First-principles data

Task: estimate the HSE06 result for a (110) slab of BaAs3 (space group No. 14) (9.9 Å thick film).
Answer: work function φ 3.53 eV

Task: estimate the PBEsol result for NbV2Cr (space group No. 12).
Answer: S-wave velocity of the polycrystalline material 2.038 km s⁻¹ and θD from elastic constants 288.3 K

Q: What does PBEsol give for Sc5BiSb3Te (space group Cm)?
A: The mean atomic volume is 24.7 Å3/atom.

Q: What does PBEsol give for the (100) surface of CrCo5 (space group C2/m) (3.7 Å film) (remark: doubtful)?
A: The work function φ is 4.65 eV.

Task: estimate the r2SCAN+rVV10 result for a sheet of MnGeTe3 (space group R-3) (2 layers).
Answer: work function φ 5.12 eV

Task: estimate the HISS result for a (100) slab of MgCu2GeSe4 (space group No. 121) (8.6 Å thick film) (remark: doubtful: it includes the strain energy of another functional's geometry).
Answer: specific surface energy 0.86 J m⁻²

Q: What does r2SCAN+rVV10 give for a (101) slab of MgTi (space group No. 129) (16.4 Å thick film)?
A: The D(E) averaged from about 0.2 eV below to about 0.2 eV above EF is 0.663 states/eV per atom.

Q: What does HSE06 give for a neutral Si vacancy (site 1 of 2) in Sn3Ge3Si (space group P1) (42-atom cell, from the pure elements) (remark: doubtful: it includes the strain energy of another functional's geometry)?
A: The formation energy E_f is 1.84 eV.

Q: What does PET-OMat-S+D3(BJ) (machine-learned potential) give for a (001) slab of MgV4S8 (space group No. 216) (4.9 Å thick film)?
A: The specific surface energy is 0.58 J m⁻².

Q: What does MACE-MPA-0 (machine-learned potential) give for Rh4Co (space group No. 166)?
A: The lowest optical phonon frequency at Γ (imaginary shown as negative) is 81.91 cm⁻¹.

Task: estimate the r2SCAN result for a Lu_{In} center (10-fold site) in InTe-I (on 1 of 16 sublattice sites).
Answer: calculated HOMO-LUMO energy gap ΔEHL 0.000 eV

Q: What does PBEsol give for Fe2In3GaSe8 (space group No. 5)?
A: The magnetic moment per atom is 0.57 μ_B/atom.

Task: estimate the MS-PBEl result for La8PtPd5 (space group No. 82).
Answer: D(E) averaged from about 0.4 eV below to about 0.4 eV above EF 0.969 states/eV per atom

Task: estimate the HSE06 result for a (110) slab of V2CoPd (space group No. 123) (5.5 Å thick film).
Answer: work function φ 4.36 eV

Q: What does HSE06 give for Cr substituting for V in a sheet of VPdTe4 (1 in 6) (remark: doubtful)?
A: The work function φ is 4.65 eV.

Q: What does r2SCAN give for a neutral U_{Al} center (12-fold site) in UCu4Al8 (space group No. 139) (26 atoms/cell)?
A: The D(E) averaged from about 0.4 eV below to about 0.4 eV above EF is 0.540 states/eV per atom, the spin polarisation in the vicinity of the Fermi level is 16.96 %, the net magnetic moment of the simulation cell (spin only) is 4.969 μB and the largest atomic spin magnetic moment is 1.622 μB.

Task: estimate the r2SCAN result for a Ga_{Si} center in K2NiF4-type Ca2SiO4 (on 1 of 5 sublattice sites).
Answer: a-axis length 3.613 Å, lattice constant c 11.69 Å, mean dopant-site bond length (CN = 6) 1.931 Å and relative change in mean atomic volume 3.062 %

Q: What does HSE06 give for a (11-20) slab of CdAl4Sb4S (space group No. 160) (6.5 Å thick film)?
A: The calculated band gap Eg is 0.90 eV.

Q: What does AM05 give for MnRu3Ir2 (space group No. 10)?
A: The magnetic moment per atom is 0.21 μ_B/atom.

Task: estimate the r2SCAN+SOC result for a (001) slab of Au6CuAl2 (space group No. 69) (12.4 Å thick film) (remark: doubtful: it includes the strain energy of another functional's geometry).
Answer: specific surface energy 1.12 J m⁻²

Task: estimate the PBEsol result for a neutral Ga interstitial in Ga6Al2N5P3 (space group Cm) (32-atom cell, from the pure elements).
Answer: formation energy E_f 3.82 eV

Task: estimate the AM05 result for a neutral Nb_{Sb} center in GeNb2SiSb2 (space group No. 115) (relative to the pure elements, supercell of 24 atoms) (remark: doubtful: it includes the strain energy of another functional's geometry).
Answer: formation energy E_f 2.63 eV

Task: estimate the HSE06 result for GaAlAsSb (space group No. 160).
Answer: calculated min. direct gap 0.478 eV and directionally averaged hole effective mass (harmonic mean) 0.162 m0

Task: estimate the MN15 result for InGa3P3As (space group No. 160).
Answer: calculated max. energy gap near EF 2.645 eV and calculated HOMO-LUMO energy gap ΔEHL 2.645 eV

Task: estimate the optPBE-vdW result for the (110) surface of K2LiInAs2 (space group Cmce) (9.9 Å film).
Answer: ionization energy 3.70 eV

Task: estimate the HSE06 result for Ta2Nb2W5 (space group No. 71).
Answer: formation energy per atom -0.06 eV/atom

Task: estimate the PBEsol result for a (11-20) slab of Li2TlAsI6 (space group No. 148) (10.8 Å thick film).
Answer: ionization energy 6.09 eV

Q: What does HISS+SOC give for CaYAuSn (space group F-43m)?
A: The D(E) averaged from about 0.2 eV below to about 0.2 eV above EF is 0.280 states/eV per atom and the Fermi velocity averaged over the Fermi surface is 5.296 10⁵ m/s.

Q: What does LDA give for a sheet of MoSSe (space group Pnnm) (3 layers)?
A: The electron affinity (EA) is 4.34 eV.

Task: estimate the r2SCAN result for a (001) slab of TiTa2Nb6 (space group No. 12) (10.0 Å thick film).
Answer: work function φ 3.89 eV

Task: estimate the HSE06 result for Al substituting for Zn in Cd3ZnSSe3 (space group Amm2) (1 in 4).
Answer: calculated max. energy gap near EF 1.645 eV and calculated HOMO-LUMO energy gap ΔEHL 0.000 eV

Task: estimate the SOGGA11 result for Ag3SeF2 (space group No. 71).
Answer: D(E) averaged from about 0.4 eV below to about 0.4 eV above EF 0.247 states/eV per atom